Calculations on clean IrO$_2$(110) with adsorbed ZrCl$_4$ (coverage 0.83 per nm², intact) with r²SCAN+rVV10 (remark: partly dissociated, with a bond stretched by over 18%; the thin slab distorts; at best metastable, as a reacted form is lower in r2SCAN+rVV10) yield a shortest Cl_ads–Ir_surf bond distance of 2.33 Å, a shortest Zr_ads–O_surf bond distance of 2.10 Å and a largest change in d(Zr–Cl) from the free to the adsorbed molecule of 0.487 Å.